The etch step (*N)2(*NH)GeF + HCl(g) → (*N)2GeClF···*NH2 (HCl adding across the Ge-N back bond (to *NH); Ge in place of the reacting Si atom) on β-Si3N4(0001) with 6.0 × 10¹⁴ NH2/cm² and 6.0 × 10¹⁴ NH/cm² (1.50 nm² supercell) was studied in transition-state theory on rev-vdW-DF2//r²SCAN+rVV10 (remark: r2SCAN+rVV10 missed its lab check on barriers; a higher saddle may lie on the way; a proton is already shared or passed in the adsorbed state), where its log10 k (k in s⁻¹, reaction from the adsorbed state, 25 °C) equals -5.4, its log10 k (k in s⁻¹, reaction from the adsorbed state, 250 °C) equals 2.6 and its log10 k (k in s⁻¹, reaction from the adsorbed state, 600 °C) equals 6.8.

The reaction Cl* + H* → HCl(g) (recombinative desorption; both atoms leave one Si atom) with both atoms from the first of two neighbouring top atoms that aren't dimerised (SiH-Cl and SiH-H) on otherwise H-saturated Si(001)(2×1) (surface cell area 2.36 nm²) was studied in transition-state theory on ωB97M-V//r²SCAN+rVV10 (remark: r2SCAN+rVV10 missed its lab check on barriers), where its log10 of the rate coefficient for crossing the barrier, in s⁻¹, at 400 °C equals -7.7, its log10 of the rate coefficient for crossing the barrier, in s⁻¹, at 600 °C equals -2.8, its log10 of the rate coefficient for crossing the barrier, in s⁻¹, at 800 °C equals 0.4 and its log10 of the rate coefficient for crossing the barrier, in s⁻¹, at 1000 °C equals 2.5.

Within transition-state theory on ωB97M-V//r²SCAN+rVV10 with a CCSD(T) cluster correction, the reaction O-H* + Si(nPr)Cl3 → O-SiCl3* + C3H8 (first ligand exchange) on hydroxylated α-cristobalite SiO2(101) with 4.9 single silanols per nm² (surface cell area 1.63 nm²) (remark: r2SCAN+rVV10 missed its lab check on barriers) is found to have a log10 of the surface reaction rate constant in s⁻¹, starting from the adsorbed state, at 300 °C of -6.7 and a log10 of the surface reaction rate constant in s⁻¹, starting from the adsorbed state, at 400 °C of -4.0.

Within transition-state theory on HSE06-D3(BJ)//r²SCAN+rVV10 with a ωB97M-V cluster correction, the reaction Ge-H* + MoO2Cl2 → Ge-MoO2Cl* + HCl (ligand exchange on a hydrogen-ended surface) on H-ended Ge(111), one H bonded to each top-layer Ge atom (surface cell area 1.25 nm²) (remark: not checked against measurements) is found to have a log10 of the surface reaction rate constant in s⁻¹, starting from the adsorbed state, at 300 °C of 1.5 and a log10 of the surface reaction rate constant in s⁻¹, starting from the adsorbed state, at 400 °C of 3.1.

The reaction CH3* + H* → CH4(g) (recombinative desorption) at facing atoms of two dimer rows (Ge-CH3 and Ge-H) on otherwise H-saturated Si(001)(2×1) (surface cell area 2.36 nm²) was studied in transition-state theory on HSE06-D3(BJ)//r²SCAN+rVV10 with a ωB97M-V cluster correction (remark: r2SCAN+rVV10 missed its lab check on barriers; a state with two lone dangling bonds may have a lower, spin-polarized form), where its log k (base 10, s⁻¹) relative to the beginning of the reaction pathway, T = 400 °C equals -8.8, its log k (base 10, s⁻¹) relative to the beginning of the reaction pathway, T = 600 °C equals -3.8, its log k (base 10, s⁻¹) relative to the beginning of the reaction pathway, T = 800 °C equals -0.6 and its log k (base 10, s⁻¹) relative to the beginning of the reaction pathway, T = 1000 °C equals 1.6.

The reaction O-H* + (O)2Hf(NEtMe)2* → (O)3Hf(NEtMe)* + HNEtMe (later ligand exchange; following O-H* + Hf(NEtMe)4 → O-Hf(NEtMe)3* + HNEtMe and then O-H* + O-Hf(NEtMe)3* → (O)2Hf(NEtMe)2* + HNEtMe; the grafted Hf is bonded to three O of the surface) on hydroxylated monoclinic HfO2(-111), with 2.3 terminal OH and 2.3 bridging OH per nm² (1.31 nm² cell) was studied in transition-state theory on RPBE//r²SCAN+rVV10 (remark: r2SCAN+rVV10 missed its lab check on barriers; a lower path may exist; the products lie above the transition state), where its log10 of the rate coefficient for crossing the barrier, in s⁻¹, at 100 °C equals 2.9, its log10 of the rate coefficient for crossing the barrier, in s⁻¹, at 200 °C equals 5.0, its log10 of the rate coefficient for crossing the barrier, in s⁻¹, at 300 °C equals 6.3 and its log10 of the rate coefficient for crossing the barrier, in s⁻¹, at 400 °C equals 7.3.

The etch step *OH + *OH → *O + H2O(g) (H2O forming from OH and a neighbouring OH; once the site has reacted with 2 HCl) on clean α-Al2O3(0001) (surface unit cell of 1.37 nm²) was studied in transition-state theory on ωB97M-V//r²SCAN+rVV10 (remark: not checked against measurements; the initial surface may have a lower form; the products lie above the transition state), where its log10 of the rate coefficient for barrier crossing in s⁻¹ at 25 °C equals -12.4, its log10 of the rate coefficient for barrier crossing in s⁻¹ at 250 °C equals -1.1 and its log10 of the rate coefficient for barrier crossing in s⁻¹ at 600 °C equals 4.8.

Within transition-state theory on RPBE//r²SCAN+rVV10, the reaction Mg (adatom) + In (top layer) → Mg (top layer) + In (adatom) (an adatom's exchange into the top layer) on clean InN(11-20) (1.40 nm² cell) (remark: not checked against measurements) is found to have a log10 of the rate coefficient for crossing the barrier, in s⁻¹, at 400 °C of 9.6, a log10 of the rate coefficient for crossing the barrier, in s⁻¹, at 550 °C of 10.2 and a log10 of the rate coefficient for crossing the barrier, in s⁻¹, at 700 °C of 10.5.